DFT results

compound  symmetry  system  functional  remark  result
LaIrGe3 (100) surface  No. 107  11.2 Å film  GGA-PBE  -  average DOS within approximately ±0.2 eV of the Fermi level 0.374 states/eV per atom
CoPtSi2 (010) surface  No. 26  5.9 Å film  GGA-PBEsol  -  average DOS within approximately ±0.2 eV of the Fermi level 0.467 states/eV per atom
NiAs-type CrSb (10-10) surface  -  10.4 Å film  r²SCAN  -  average DOS within approximately ±0.2 eV of the Fermi level 0.337 states/eV per atom; largest atomic spin magnetic moment 3.338 μ_B
SrCo2As2 (101) surface  No. 139  7.4 Å film  r²SCAN  -  average DOS within approximately ±0.2 eV of the Fermi level 0.517 states/eV per atom
RuAl2N3 (010) surface  No. 59  4.2 Å film  GGA-PBE  -  average DOS within approximately ±0.2 eV of the Fermi level 0.383 states/eV per atom
CoNi2Si6 (10-10) surface  No. 164  6.6 Å film  GGA-PBE  doubtful  average DOS within approximately ±0.2 eV of the Fermi level 0.529 states/eV per atom
Co2NiSi6  I4/mmm  (100) surface, 3.8 Å film  GGA-PBE  -  average DOS within approximately ±0.2 eV of the Fermi level 0.524 states/eV per atom
CaAl2Si2  No. 164  -  GGA-PBE  -  average DOS within approximately ±0.2 eV of the Fermi level 0.133 states/eV per atom